Formula  Space group  Functional  Remark  Result
PdYAs  Pnma, #62  HSE06 + SOC  -  undoped Seebeck coefficient with scattering by density of states (300 K) 15 μV/K; undoped Seebeck coefficient with scattering by density of states (600 K) 59 μV/K; undoped Seebeck coefficient with scattering by density of states (900 K) 72 μV/K
SnAuY  P6$_{3}$mc, #186  HSE06 + SOC  -  undoped Seebeck coefficient with scattering by density of states (300 K) 61 μV/K; undoped Seebeck coefficient with scattering by density of states (600 K) 94 μV/K; undoped Seebeck coefficient with scattering by density of states (900 K) 80 μV/K
orthorhombic stannous tungstate  -  r2SCAN + SOC  The undoped crystal's own electrons and holes change the coefficient by 10 μV/K or more up to 10¹⁸ per cm³ at 900 K, and the second set's often at heavier doping and lower temperature too. Those values hang on the gap, and on giving electrons and holes the same relaxation time. r2SCAN usually makes a gap too narrow. HSE06 gives these bands a gap of 2.05 eV  undoped Seebeck coefficient with scattering by density of states (900 K) -595 μV/K
Ca2InN  Cmcm  r2SCAN + SOC  The undoped crystal's own electrons and holes change the coefficient by 10 μV/K or more up to 10²¹ per cm³ at 300 K, up to 10²¹ at 600 K and up to 10²¹ at 900 K, and the second set's often at heavier doping and lower temperature too. Those values hang on the overlap, and on giving electrons and holes the same relaxation time. r2SCAN can close a real gap. HSE06 gives these bands no gap  undoped Seebeck coefficient with scattering by density of states (300 K) 0 μV/K; undoped Seebeck coefficient with scattering by density of states (600 K) -17 μV/K; undoped Seebeck coefficient with scattering by density of states (900 K) -32 μV/K